Calculated properties

[LAK on r²SCAN geometries] amorphous form of InGaZnO4, O atom (bonded to 1 In, 2 Ga and 1 Zn; 2.61 Å from the defect) at an O vacancy holding two H (charge 0; as two H on metals; the missing O was bonded to 3 In and 1 Zn; nearest metals Zn at 1.9 Å, In at 2.2 Å, In at 2.2 Å, In at 2.3 Å and Zn at 3.0 Å) (remark: such values missed their lab check; a learned potential made the glass): ¹⁷O quadrupolar coupling constant C_Q = 1.28 MHz